Calculated properties

Compound  Space group  Functional  Remark  Result
TaVGa  No. 74  LDA (VWN)  -  density of states within about 0.2 eV of the Fermi level 0.748 states/eV per atom
Y$_3$PdZn$_2$  No. 164  r²SCAN  -  density of states within about 0.2 eV of the Fermi level 0.513 states/eV per atom
TiSnO4  I-4m2  LAK  doubtful: it includes the strain energy of another functional's geometry  energy of mixing from TiO2 and SnO2 in the I41/amd structure 28.71 meV/atom
HgIn$_2$Te$_2$Se$_2$  No. 3  AM05  -  mean electron mass 0.08 m_e